Calculated properties

r2SCAN ΔSCF predicts that Cl incorporated on the O sublattice paired with Ca incorporated on the Zr sublattice in monoclinic zirconium oxide (charge -1, on the O site with 3 Zr at 2.05 to 2.16 Å, atom: Ca with 6 O at 2.21 to 2.44 Å and 1 Cl at 2.66 Å, part of the defect) (remark: such values missed their lab check, which had only other elements) has a Ca 2p BE shift referenced to the calcium-on-zirconium defect with charge -2 of 0.50 eV, an initial-state contribution to the Ca 2p core-level shift relative to substitutional Ca on the Zr site in charge state -2 of 0.55 eV and a core-hole screening contribution to the Ca 2p binding-energy shift with respect to substitutional Ca_Zr with charge -2 of -0.05 eV.
r2SCAN ΔSCF gives a Cu interstitial defect paired with Ca incorporated on the Hf sublattice in monoclinic hafnium dioxide (charge -3, atom: Ca with 7 O at 2.27 to 2.38 Å and 1 Cu at 2.58 Å, part of the defect) (remark: such values missed their lab check, which had only other elements) a Ca 2p BE shift referenced to the calcium-on-hafnium defect with charge -2 of -0.23 eV, an initial-state contribution to the Ca 2p core-level shift relative to substitutional Ca on the Hf site in charge state -2 of 0.06 eV and a core-hole screening contribution to the Ca 2p binding-energy shift with respect to substitutional Ca_Hf with charge -2 of -0.29 eV.